Calculated properties

We ran GGA-PBEsol on ZrTiO4 in P2/c (biaxial ε∥ = +1%, (010) plane) and found that its electron effective mass is 0.69 electron masses. We ran PBE+D3(BJ) on TiSn2S4Se2 in P-3m1 and found that its lattice constant a is 3.638 Å, its lattice constant c is 17.41 Å, its density is 4.758 g/cm³, its mean distance to the nearest neighbour is 2.565 Å, its shortest distance from Sn to its first shell of neighbours is 2.577 Å and its longest distance from Sn to its first shell of neighbours is 2.675 Å.